Calculated properties

- TiFrBr$_3$ [C2/m]: r²SCAN+U+rVV10 shifted to the HSE06 gap n$_∞$ 1.89, ε$_{inf}$ 3.58, refractive index at a wavelength of 589 nm 1.97, long-wavelength Δn 0.090, Δn at 589 nm 0.186, optical absorption edge at 1 μm⁻¹ (direct transitions only) 2.63 eV